Calculated properties

At the RPBE at r²SCAN's lattice level, Mo on In's site next to N on O's site in bixbyite In2O3 in Ia-3 (charge +2, C1 symmetry) shows a bond length N-Mo (at the defect) of 1.764 Å.